Calculations on ZrIr₅P [P4/mmm, No. 123] with HSE06 yield a B0 of 305 GPa.
With PBEsol, we obtain for Zr₂VAl₃ [R3̄m, No. 166] (-1.2% uniaxial strain along [0001]) a mean density of states in a window of roughly ±0.2 eV centred on EF of 1.014 states/eV per atom, a max. atomic spin moment ms of 0.000 Bohr magnetons, an energy difference ΔE with respect to the unstrained lattice of 1.643 meV atom⁻¹, a tension-positive uniaxial stress of -2.501 GPa and a near-EF spin polarization of -2.60 %.
With HSE06, we obtain for GaAlB₂N₄ [Pm, No. 6] a computed band gap Eg of 5.26 eV.
With LDA, we obtain for MgAu₂Al [P6₃/mmc, No. 194] a mean density of states in a window of roughly ±0.2 eV centred on EF of 0.206 states/eV per atom.
With PBEsol, we obtain for Sc₂Pt₄ZnCd [Cmmm, No. 65] (remark: doubtful: it relaxed to a cell whose proportions differ from the given one's by over 8%) a ΔEf of -0.92 eV per atom.
With r²SCAN, we obtain for Cd₃N₂ [P6₃/mmc, No. 194] a V/N of 16.3 Å³ per atom.
With PET-OMat-S (machine-learned potential), we obtain for MgBeZn₂S₄ [R3m, No. 160] a Hill shear modulus of 31.42 GPa, a Hill-averaged Young's modulus of 81.70 GPa, a single-crystal elastic constant C11 of 113.2 GPa, a single-crystal elastic constant C12 of 45.47 GPa, a single-crystal elastic constant C13 of 39.40 GPa and a single-crystal elastic constant C33 of 139.3 GPa.
With BEEF-vdW, we obtain for Ti3SSe3Te2 [P3m1] a ΔEf of -1.00 eV per atom.
Calculations on KNaAg₂Se₂ [P3̄m1, No. 164] with HSE06 yield a computed Eg^dir of 0.914 eV.
Calculations on Nb4RuAlN2 [P-6m2] with TM (remark: doubtful: it includes the strain energy of another functional's geometry) yield a ΔEf of -0.69 eV per atom.
With r²SCAN, we obtain for TiPd₄ [I4/m, No. 87] a crystal density of 10.55 g cm⁻³, an average nearest-neighbor distance of 2.737 Å, an a-axis lattice constant of 6.224 Å, a lattice constant c of 3.848 Å and a mean distance d_avg of the 12 nearest atoms from the Pd site of 2.764 Å.
With PBEsol, we obtain for La3Pb2Ga [P-3m1] (remark: without LO-TO splitting) an ω_max(Γ) of 116 cm^-1.
Calculations on MnRuRhGe [F-43m] with r²SCAN (remark: without LO-TO splitting) yield an ω_max(Γ) of 254 cm^-1.
With PET-OMat-S (machine-learned potential), we obtain for ScZn₂Al₃ [P6/mmm, No. 191] a ΔEf of -0.13 eV per atom.
Calculations on Au₂In [I4/mcm, No. 140] with MS-PBEl yield a mean density of states in a window of roughly ±0.2 eV centred on EF of 0.282 states/eV per atom.
With HSE06, we obtain for AuIrTe₂ [R3̄m, No. 166] (remark: doubtful: two programs disagree under PBEsol) a ΔEf of -0.34 eV per atom.
With PET-MAD-S 1.6 (machine-learned potential), we obtain for CaZn₅S₄Te₂ [P3m1, No. 156] a ΔEf of -0.92 eV per atom.
Calculations on Pb₃Ge₂Sn [P3m1, No. 156] with r²SCAN yield a ΔEf of 0.24 eV per atom.
With HSE06, we obtain for La6As3P [Cm] a mean density of states in a window of roughly ±0.4 eV centred on EF of 0.553 states/eV per atom and an E_mix (ref. La₃P₂ and La₃As₂, both P3̄m1) of 1.688 meV atom⁻¹.
Calculations on ScTi [P3̄m1, No. 164] (4 + 4 superlattice) with r²SCAN yield a magnetization M of 0.31 Bohr magnetons per atom.
With optB86b-vdW, we obtain for BaPt₂BAs [I4mm, No. 107] a mean density of states in a window of roughly ±0.2 eV centred on EF of 0.622 states/eV per atom.
Calculations on InGaPAs [R3m] (-4.5% biaxial strain in the (0001) plane) with r²SCAN yield a lowest optical phonon frequency at Γ (imaginary shown as negative) of 40.89 cm^-1.
With PBEsol, we obtain for B₄N₃P [Pm, No. 6] an εs of 9.3.
With PET-OMat-S (machine-learned potential), we obtain for Ga₃AlInBi₃Sb₂ [P1, No. 1] a V/N of 33.4 Å³ per atom.
Calculations on SrPd₂SiAs [I4mm, No. 107] with MS1 yield a ΔEf of -0.78 eV per atom.
Calculations on SiP [P3̄m1, No. 164] (+1% biaxial strain in the (0001) plane) with r2SCAN+D3(BJ) yield a strain perpendicular to the (0001) plane of -0.909 %.
With PBEsol, we obtain for Zn₆TiO₈ [Fm3̄m, No. 225] a computed band gap Eg of 1.41 eV.
With r²SCAN, we obtain for Fe2CrCSn [P4/mmm] (-3% uniaxial strain along [001]) a V/N of 12.1 Å³ per atom.
With QSGW, we obtain for SnSiO₄ [Cmmm, No. 65] a computed band gap Eg of 5.61 eV.
With PBEsol, we obtain for HfZrSnSe₆ [R3, No. 146] a mean density of states in a window of roughly ±0.2 eV centred on EF of 0.154 states/eV per atom.
With PET-OMAD-S (machine-learned potential), we obtain for TaAl [P21/m] a B0 of 154 GPa.
Calculations on CsKS [R-3m] with r²SCAN yield a computed Eg^dir of 2.686 eV.